Compound & Symmetry & System & Functional & Remark & Workfunction [eV] \\
\hline
BaRuIrAs$_2$ & - & (100) slab, ~8 Å thick, outermost Ru replaced by Co & HSEsol & doubtful & 3.8 \\
Ag$_5$Sn (010) surface & #12 & d$_{slab}$ = 8.8 Å & HISS & doubtful & 3.8 \\
FeRh$_2$Ge & - & (100) slab, film thickness ~8 Å, plane indexed on the ordered lattice, Mn replacing the outermost Fe atoms & HSE12 & - & 4.4 \\
TiRh2 & - & (010) film, about 8 Å thick, with Ir for the outermost Rh & PBEsol & - & 4.8 \\
NiAl$_{12}$ (001) surface & #204 & d$_{slab}$ = 7.5 Å & MGGAC & - & 4.1 \\
Ni$_6$SbTe$_2$ (100) surface & #107 & d$_{slab}$ = 3.8 Å & r²SCAN & - & 4.5 \\
Ba$_3$Zn$_2$Ge$_4$ (110) surface & #12 & d$_{slab}$ = 8.2 Å & r2SCAN+rVV10 & - & 3.0 \\
cobalt phosphosulfide (CoPS) & #14 & (010) face, d$_{slab}$ = 8.0 Å & SG4 & - & 4.8 \\